Task: estimate the HSE06 hybrid DFT result for KYHfTiO6 (F-43m) (remark: doubtful: it includes the strain energy of another functional's geometry).
Answer: energy of formation -3.06 eV/atom